First-principles data

Compound & Symmetry & Theory & Remark & Formation energy [eV per atom] \\
\hline
Cs$_{3}$Cl$_{2}$Br & P$\bar{3}$m1 & PET-OMAD-S+D3(BJ) (machine-learned potential) & - & -2.10 \\
MnGeS$_{4}$ & C2/m & optB86b-vdW & doubtful: it includes the strain energy of another functional's geometry & -0.54 \\
YAgSe$_{2}$ (yttrium silver selenide) & C2/m & LDA & doubtful: it includes the strain energy of another functional's geometry & -1.18 \\
Sc3Te2S2 & C2/m & r2SCAN & doubtful: it includes the strain energy of another functional's geometry & -1.80 \\
Cu$_{8}$GaGe$_{2}$ (copper gallium germanide) & Immm & PET-OMat-S (machine-learned potential) & - & 0.00 \\
CaCu$_{6}$Ge$_{2}$ (calcium copper germanide) & P4/mmm & PBEsol & - & -0.19 \\
LiGaTe$_{2}$ (lithium gallium telluride) & I4/mcm & PET-MAD-S 1.6 (machine-learned potential) & - & -0.63 \\
B4P2AsSb & P3m1 & PET-OMAD-S (machine-learned potential) & - & -0.03 \\
CaAuAs & P-6m2 & HSE06 & doubtful: it includes the strain energy of another functional's geometry & -0.90 \\
HfGeO$_{4}$ & Cmmm & SevenNet-0 (machine-learned potential) & - & -2.56 \\
Zr-Cu-In compound Zr$_{4}$CuIn$_{3}$ & P4/mmm & r2SCAN & - & -0.35 \\
W-Pt-Ni compound WPt$_{4}$Ni$_{3}$ & I4/mmm & PBEsol & - & -0.19 \\